{"formula": "rhombohedral Bi10Te3", "sg": "R-3m", "xc": "r2SCAN+rVV10", "remark": "metallic, and in good metals electrons carry most of the heat", "bulk over shear modulus": 1.81, "longitudinal sound speed [km/s]": 2.56, "transverse sound speed [km/s]": 1.44, "mean sound speed [km/s]": 1.61, "Debye temperature [K]": 146, "minimum lattice thermal conductivity [W/(m K)]": 0.28}